DFT results

Q: What does PBEsol give for the solute element Al at the (0001)-oriented free surface of hexagonal Ru in P6₃/mmc (aluminum replacing a surface-layer ruthenium atom in the middle of the terrace, one solute per 8.1 Å of step, for the close-packed B step with a triangular microfacet on unreconstructed vicinal (01-19), terraces of mean width 10.5 Å separated by alternating A and B steps) (remark: converged only to about 0.04 eV)?
A: The work function minus that of the bare surface is -0.02 eV.

Task: estimate the PBEsol result for adsorbed atomic N on the (111) surface of Cu in Fm-3m (unreconstructed, with the B step (close-packed, with a triangular microfacet), on the vicinal (332) surface with terraces 11.7 Å wide, one N per 7.6 Å of step, with N at the step, in an fcc hollow, bonded to 2 Cu of the step's edge and 1 Cu of the terrace) (remark: converged only to about 0.04 eV).
Answer: work function minus that of the bare surface 0.40 eV

Task: estimate the PBEsol result for the solute Mn on the (110) surface of Mo in Im-3m (unreconstructed, with the step along [1-11], on the vicinal (5 4 -1) surface with terraces 11.5 Å wide, one Mn per 8.1 Å of step, with Mn as an adatom on the terrace) (remark: converged only to about 0.04 eV).
Answer: work function minus that of the bare surface -0.31 eV